Ni3V2(100) (#63), 19.0 Å thick film; MACE-MPA-0 (machine-learned potential); specific surface energy: 2.31 J/m²
Yb2O2S (#164), neutral vacancy on the Yb sublattice, 30-atom simulation cell, with respect to the elemental phases; DFT-r2SCAN (remark: doubtful); energy of formation: 10.78 eV